DFT results

When hexagonal Al4AsB4N4P3 [P-6m2, No. 187] is calculated with HSE06 hybrid DFT (remark: doubtful: it includes the strain energy of another functional's geometry), the ΔE_mix vs. P-6m2 AlBNAs and P-6m2 AlBNP is -3.088 meV atom⁻¹. When orthorhombic Al2AsB2N2P [Pmm2, No. 25] is calculated with PET-OMAD-S (machine-learned potential) (remark: doubtful: it includes the strain energy of another functional's geometry), the ΔE_mix vs. P-6m2 AlBNAs and P-6m2 AlBNP is -5.040 meV atom⁻¹.